Computed values

Formula, Symmetry, Functional, Remark, Result, experimental value
cubic Ba2RhH6, #225, r²SCAN, -, formation energy -0.6 eV/atom, -
tetragonal ScVIr5P2, #123, PBEsol, -, volume 14 Å³/atom, -
Na2TaSbO6, P21/c, r²SCAN, -, formation energy -2.3 eV/atom, -
rhombohedral Ag6SbAsS6, #146, "r2SCAN with independent particles and HSE06's gap, where absorption reaches 1 per μm", "by direct transitions alone, 0.71 eV above the indirect gap", photon energy at which absorption reaches 1 per μm 2.51 eV, -
orthorhombic NbO2I, #62, r2SCAN+D4, -, density 5.34 g/cm³; energy above competing phases -18 meV/atom, -
hexagonal Zr5Rh3N, #193, "a learned potential, quasi-harmonic to first order, on a structure that the potential relaxed and DFT didn't", -, mean linear thermal expansion at 300 K by a learned potential 9.0 10⁻⁶/K; mean linear thermal expansion from 300 to 1000 K by a learned potential 9.4 10⁻⁶/K; mean Grüneisen parameter at 300 K by a learned potential 2.04; thermal pressure coefficient at 300 K by a learned potential 4.64 MPa/K; thermal expansion along a at 300 K by a learned potential 5.0 10⁻⁶/K; thermal expansion along b at 300 K by a learned potential 5.0 10⁻⁶/K, -
rhombohedral NH4ClO3, #160, r2SCAN+D4, -, density 1.99 g/cm³; energy above competing phases 376 meV/atom, density = 1.91 g/cm³ (trigonal)
tetragonal Bi2ZrO4Cl2, #123, r2SCAN+rVV10, without LO-TO splitting, highest zone-center phonon 620 cm-1, -